Calculated properties

Q: What does r²SCAN give for a Nb2MnFe3(20-21) slab (space group P6_3/mmc)?
A: The γ_surf is 2.58 J m-2.

Q: What does r2SCAN+U give for Na6Mn3Si2O10 (space group P1)?
A: The largest local moment is 4.02 Bohr magnetons, the μ_0M_s is 0.20 T and the energy by which FM order is favored over the best competing order is -114 meV per magnetic atom.